DFT results

formula, symmetry, functional, computed bandgap [eV]
Na2SiSe3, "Cc, monoclinic", HSE06, 3.3
Cs2CuAuI6, "I4/mmm, tetragonal", HSE06, 1.1